{"compound": "amorphous Si3N4 with 4.3 NH2 and 4.3 NH per nm²", "system": "reaction N-H* + Mo(NMe2)4 → N-Mo(NMe2)3* + HNMe2 (Mo(NMe2)4 = tetrakis(dimethylamido)molybdenum) at a full inhibitor layer of acetic acid (bound by AcOH + NH2* → C2H3O2* + NH3; 4.3 per nm²), less one molecule per cell,, 1.16 nm² cell, gas at 10 Pa", "method": "transition-state theory on optB88-vdW//r²SCAN+rVV10", "remark": "not checked against measurements; its edge-sharing tetrahedra may be unusually reactive; its electronic state is in doubt; one patch of a glass that a learned potential made; the slab has a lower form; with estimated vibrations", "log10 of the net rate per site in s⁻¹, ignoring competing reactions (150 °C)": -13.2, "log10 of the net rate per site in s⁻¹, ignoring competing reactions (250 °C)": -11.6, "log10 of the net rate per site in s⁻¹, ignoring competing reactions (350 °C)": -10.5}
{"compound": "a-SiO2 (4.1 OH/nm²)", "system": "reaction O-[C4H12NSi]* + Ru(dmpd)2 → O-Ru(dmpd)* + [C4H12NSi]dmpd (Ru(dmpd)2 = bis(2,4-dimethylpentadienyl)ruthenium) at a full inhibitor layer of bis(dimethylamino)dimethylsilane (bound by SiMe2(NMe2)2 + H* → SiC4H12N* + C2H7N; 2.1 per nm²), 1.45 nm² surface unit cell, gas-phase pressure of 10 Pa", "method": "transition-state theory on optB88-vdW//r²SCAN+rVV10", "remark": "not checked against measurements; a higher saddle may lie on the way; a spectator ligand has slipped on or left its metal; one patch of a glass that a learned potential made; the slab has a lower form; with estimated vibrations", "log10 of the net rate per site in s⁻¹, ignoring competing reactions (150 °C)": -41.5, "log10 of the net rate per site in s⁻¹, ignoring competing reactions (250 °C)": -33.9, "log10 of the net rate per site in s⁻¹, ignoring competing reactions (350 °C)": -28.7}
{"compound": "a-HfO2 (6.7 OH/nm²)", "system": "reaction O-H* + HfCp(NMe2)3 → O-Hf(C5H5)(NMe2)2* + HNMe2 (HfCp(NMe2)3 = (cyclopentadienyl)tris(dimethylamido)hafnium) at a full inhibitor layer of pivalic acid (bound by tBuCOOH + OH* → C5H9O2* + H2O; 3.3 per nm²), 1.19 nm² surface unit cell, gas-phase pressure of 10 Pa", "method": "transition-state theory on ωB97M-V//r²SCAN+rVV10", "remark": "not checked against measurements; a surface atom is drawn up, over an unknown barrier; an unconfirmed saddle; one patch of a glass that a learned potential made; with estimated vibrations", "log10 of the net rate per site in s⁻¹, ignoring competing reactions (150 °C)": -32.1, "log10 of the net rate per site in s⁻¹, ignoring competing reactions (250 °C)": -27.3, "log10 of the net rate per site in s⁻¹, ignoring competing reactions (350 °C)": -24.1}
{"compound": "a-Al2O3 (7.2 OH/nm²)", "system": "reaction [CH3S]* + Mo(CO)6 → [CH3S]Mo(CO)5* + CO at a full inhibitor layer of methanethiol (bound by MeSH + OH* → CH3S* + H2O; 4.5 per nm²), 1.11 nm² surface unit cell, gas-phase pressure of 10 Pa", "method": "transition-state theory on rev-vdW-DF2//r²SCAN+rVV10", "remark": "not checked against measurements; one patch of a glass that a learned potential made; the slab has a lower form; with estimated vibrations", "log10 of the net rate per site in s⁻¹, ignoring competing reactions (150 °C)": -9.4, "log10 of the net rate per site in s⁻¹, ignoring competing reactions (250 °C)": -7.5, "log10 of the net rate per site in s⁻¹, ignoring competing reactions (350 °C)": -6.2}
{"compound": "Ru(0001) (clean surface)", "system": "reaction HfCp(NMe2)3 → Hf(C5H5)(NMe2)2* + NMe2* (HfCp(NMe2)3 = (cyclopentadienyl)tris(dimethylamido)hafnium) at a full inhibitor layer of ethanethiol (bound by EtSH → C2H5S* + ½ H2; 6.3 per nm²), less one molecule per cell,, 1.57 nm² surface unit cell, gas-phase pressure of 10 Pa", "method": "transition-state theory on r²SCAN+rVV10", "remark": "not checked against measurements; from a constrained structure, not a true saddle; the final products' energy is unknown; with estimated vibrations", "log10 of the net rate per site in s⁻¹, ignoring competing reactions (150 °C)": -53.2, "log10 of the net rate per site in s⁻¹, ignoring competing reactions (250 °C)": -44.3, "log10 of the net rate per site in s⁻¹, ignoring competing reactions (350 °C)": -38.3}
{"compound": "W(110) (clean surface)", "system": "reaction Hf(NO3)4 → HfN4O12* (with its ring open) at a full inhibitor layer of acetic acid (bound by AcOH → C2H3O2* + ½ H2; 7.4 per nm²), less one molecule per cell,, 1.48 nm² surface unit cell, gas-phase pressure of 10 Pa", "method": "transition-state theory on rev-vdW-DF2//r²SCAN+rVV10", "remark": "not checked against measurements; a higher saddle may lie on the way; an unconfirmed saddle; the adsorbed precursor is ionized, so this holds only at about one per cell; the inhibitors move aside, over an unknown barrier; with estimated vibrations", "log10 of the net rate per site in s⁻¹, ignoring competing reactions (150 °C)": 4.1, "log10 of the net rate per site in s⁻¹, ignoring competing reactions (250 °C)": 4.0, "log10 of the net rate per site in s⁻¹, ignoring competing reactions (350 °C)": 2.6}